ordered Mg₀.₇Cd₀.₁Zn₀.₂S₀.₆Se₀.₄ (P1) by GGA-PBEsol => electron effective mass 0.20 m_e
HgIn2S4 (Fd-3m) by GGA-PBE => electron effective mass 0.05 m_e
Mg2TiGeO6 (R3) by RPBE => electron effective mass 1.57 m_e
ordered NaMgSb₀.₅P₀.₅ (Cm) by r²SCAN => electron effective mass 0.17 m_e
BiSbSeTe2 (R3m) by r²SCAN+rVV10 => electron effective mass 0.13 m_e
HfZrSe4 (C2/m) by r²SCAN+rVV10 (remark: doubtful) => electron effective mass 0.49 m_e
Sc2TaNbO8 (Immm) by revPBE => electron effective mass 0.93 m_e
ordered SrHf₀.₅Zr₀.₅O₃ (C2/m) by GGA-PBEsol => electron effective mass 0.61 m_e
Cu3AgCl4 (P-43m) by GGA-PBEsol => electron effective mass 0.18 m_e
Sb₂SeSI₂ (Pmc2₁) by PBE+D3(BJ) => electron effective mass 0.33 m_e
ordered Sn₀.₅Ge₀.₅Se₀.₅Te₀.₅ (Pm) by r²SCAN+rVV10 => electron effective mass 0.24 m_e
WTeSe (C2/m), isolated sheet, 2 layers by rev-vdW-DF2 (remark: doubtful) => electron effective mass 0.56 m_e
ordered Hf₀.₅Zr₀.₅Se₀.₅S₂.₅ (Pm) by LDA => electron effective mass 0.29 m_e
ZnSiN₂ (P3m1) by r²SCAN => electron effective mass 0.26 m_e
InGa2Se3 (Cm) by rev-vdW-DF2 => electron effective mass 0.07 m_e
ordered Mg₃Sb₁.₅As₀.₅ (Cm) by GGA-PBE (remark: doubtful: the gap is so narrow that the bands may be inverted) => electron effective mass 0.20 m_e
BiVO4 (P4/nbm) by GGA-PBEsol => electron effective mass 0.85 m_e
WS₂ (P6₃/mmc), isolated sheet, 3 layers by PBE+D3(BJ) => electron effective mass 0.56 m_e
ordered Lu₃Ta₀.₅Nb₀.₅O₇ (C2/m) by GGA-PBE (remark: doubtful) => electron effective mass 2.15 m_e
ordered Na₂Se₀.₅S₂.₅ (Cm) by r²SCAN (remark: doubtful) => electron effective mass 0.53 m_e
H₄SnN₂F₂ (C2/m), isolated sheet, 2 layers by r²SCAN => electron effective mass 0.42 m_e
Ga3AlN2P2 (Cm) by r²SCAN => electron effective mass 0.17 m_e
In₃SbS₄ (I4̄3m) by AM05 (remark: doubtful: the gap is so narrow that the bands may be inverted) => electron effective mass 0.29 m_e
Y2Sc2AlInN6 (P2/m) by LDA => electron effective mass 0.34 m_e
GeSb₂S₂Te₂ (R3m) by LDA (remark: doubtful: the gap is so narrow that the bands may be inverted) => electron effective mass 0.09 m_e
TiBiScRuO₆ (R3) by GGA-PBEsol => electron effective mass 3.40 m_e
Ti₂CO₂ (I4̄m2), isolated sheet, 1 layer by PBE+D3(BJ) => electron effective mass 0.49 m_e
NbSe₂Br₂ (P1̄) by PBE+D3(BJ) => electron effective mass 1.20 m_e
ordered Sr₀.₅Ca₀.₅Zn₂P₂ (C2/m) by GGA-PBE (remark: doubtful) => electron effective mass 0.32 m_e
NaLiTaNbO6 (R3) by optB88-vdW => electron effective mass 1.18 m_e
ordered Mg₀.₂Zn₀.₈S (I4̄) by GGA-PBEsol => electron effective mass 0.19 m_e
HfGeO4 (Cmmm) by LDA => electron effective mass 0.35 m_e